Computed values

1. rhombohedral AsIn5Sb4 (space group R3m): DFT-PBEsol energy of formation -0.09 eV per atom
2. hexagonal barium lead tantalum oxide (Ba3PbTa2O9) (space group P6_3/mmc): MACE-MPA-0 (machine-learned potential) energy of formation -2.85 eV per atom
3. cubic gallium selenide (space group F-43m): vdW-DF-C09 energy of formation -0.21 eV per atom [expt.: GaSe (phase not stated): formation enthalpy -146.4 kJ/mol, or -0.7587 eV/atom (298 K)]
4. hexagonal zirconium tungsten nitride (Zr3WN4) (space group P-6m2): LAK (remark: doubtful: it includes the strain energy of another functional's geometry) energy of formation -1.27 eV per atom
5. monoclinic Ni-Cu-Al compound NiCuAl5 (space group Cm): LAK (remark: doubtful: it includes the strain energy of another functional's geometry) energy of formation -0.18 eV per atom
6. γ-molybdenum monocarbide: BLYP energy of formation -0.22 eV per atom [expt.: formation enthalpy -8.4 kJ/mol (simple hexagonal, 298 K)]
7. trigonal tin titanium oxide (SnTi3O8) (space group P3m1): DFT-PBEsol (remark: doubtful) energy of formation -2.61 eV per atom
8. cubic cadmium iron manganese oxide (CdFeMn4O8) (space group F-43m): PBE+U energy of formation -1.82 eV per atom